Task: estimate the DD-r²SCANH result for a gold dopant on a bismuth site (Au_Bi) in SrBi2O6 (P-31m) (1 in 6).
Answer: calculated widest band gap in the vicinity of the Fermi level 4.024 eV and calculated ε(lowest unoccupied) − ε(highest occupied) 4.024 eV
When undoped SrBi2O6 (P-31m) is measured, the optical gap is 1.93 eV (diffuse reflectance).